According to PBEsol, Co1 Cu1 in Pm-3m, No. 221 (using the CoPd cell parameters) has a net spin moment of 0.83 Bohr magnetons per atom.
According to MS2, a 2D sheet of Bi2 Fe1 Se4 (biaxially strained in plane by +3%) has a net spin moment of 0.57 Bohr magnetons per atom.
According to PBEsol, As1 Fe1 Re1 in P-62m, No. 189 has a net spin moment of 0.09 Bohr magnetons per atom.
At the LDA level, Cu3 Mg1 O4 in P-43m, No. 215 (pressure: 12 GPa) shows a net spin moment of 0.00 Bohr magnetons per atom.
According to PBE, Ag1 Co1 in P-6m2, No. 187 (remark: doubtful) has a net spin moment of 0.88 Bohr magnetons per atom.
At the HSE06 level, Ba1 Bi1 Fe1 O6 Sr1 in F-43m, No. 216 (pressure: 4 GPa) (remark: not the ground state) shows a net spin moment of 0.31 Bohr magnetons per atom.
According to PBEsol, Mo3 Ni1 in Pm-3m, No. 221 (using the Fe3Ni cell parameters) has a net spin moment of 0.00 Bohr magnetons per atom.
At the PBEsol level, Mn2 S3 Zn1 in Immm, No. 71 (remark: not the ground state) shows a net spin moment of 1.42 Bohr magnetons per atom.
According to WC, praseodymium(III) oxide in P-3m1, No. 164 (-0.5% [0001] uniaxial strain) has a net spin moment of 0.80 Bohr magnetons per atom.
According to r²SCAN+rVV10, Ba2ZrRuO6 in P4/mmm (on the lattice of Sr2ZrRuO6) has a net spin moment of 0.21 Bohr magnetons per atom.
At the r²SCAN level, hexagonal yttrium orthoferrite in P63/mmc, No. 194 (remark: not the ground state) shows a net spin moment of 1.00 Bohr magnetons per atom.
At the r²SCAN level, Fe1 Nb1 Se4 in P-6m2, No. 187 (+1.2% (0001) biaxial strain) shows a net spin moment of 0.34 Bohr magnetons per atom.
According to PBE, Dy1 Na1 S2 in R-3m, No. 166 has a net spin moment of 1.25 Bohr magnetons per atom.
At the r²SCAN level, Ca1 Ni1 O4 V1 in Pmmn, No. 59 shows a net spin moment of 0.43 Bohr magnetons per atom.
According to PBE, FeIr2In7 in Fmm2 has a net spin moment of 0.21 Bohr magnetons per atom.
At the PBE level, Mn2SeTe in P-6m2 (+1.6% biaxial strain in the (0001) plane) shows a net spin moment of 0.00 Bohr magnetons per atom.
According to LDA, SbVTe4 in P-6m2 has a net spin moment of 0.12 Bohr magnetons per atom.
At the LDA level, Ca1 Mn1 S3 in P63mc, No. 186 (using the SrMnS3 cell parameters) shows a net spin moment of 0.58 Bohr magnetons per atom.
At the PBEsol level, HfTiV2O8 in C222 (on the lattice of HfTiZr2O8) shows a net spin moment of 0.17 Bohr magnetons per atom.
At the PBEsol level, Mn1 O8 Sn1 Ta2 in C2/m, No. 12 (FM ordering) shows a net spin moment of 0.42 Bohr magnetons per atom.
At the PBE level, Bi1 Fe2 O6 Ti1 in R3, No. 146 shows a net spin moment of 0.01 Bohr magnetons per atom.
At the WC level, O6 Ru1 Sr2 Zr1 in C2/m, No. 12 (-1.6% [001] uniaxial strain) shows a net spin moment of 0.20 Bohr magnetons per atom.
According to PBE+U, Al5 Cr1 La3 O14 in C2, No. 5 has a net spin moment of 0.09 Bohr magnetons per atom.
According to PBE, ilmenite (TiFeO3) (+3% (0001) biaxial strain) has a net spin moment of 0.80 Bohr magnetons per atom.
According to r²SCAN, F3 Ni1 O3 V2 in Pc, No. 7 has a net spin moment of 0.56 Bohr magnetons per atom.
At the revPBE level, Cr1 O4 Se1 in C2/c, No. 15 shows a net spin moment of 0.67 Bohr magnetons per atom.
At the r²SCAN level, L12 Fe3Ge shows a net spin moment of 1.96 Bohr magnetons per atom. Experimentally, it has a saturation moment per atom of 1.65 μB (cubic).
At the r²SCAN level, Mn1 Na2 O2 in C2/c, No. 15 shows a net spin moment of 0.00 Bohr magnetons per atom.
According to PBE, Fe1 Mn5 Sn2 in Amm2, No. 38 (pressure: 5 GPa) has a net spin moment of 1.21 Bohr magnetons per atom.
According to PBEsol, ordered Co2Si0.25Ge0.75 in P-6m2, No. 187 has a net spin moment of 0.00 Bohr magnetons per atom.
At the PBE level, Al4 Lu1 Ni1 in Cmcm, No. 63 shows a net spin moment of 0.00 Bohr magnetons per atom.
At the PBE level, Nb3VO8 in P2/m (-4.5% biaxial strain in the (001) plane, other dimensions held) shows a net spin moment of 0.18 Bohr magnetons per atom.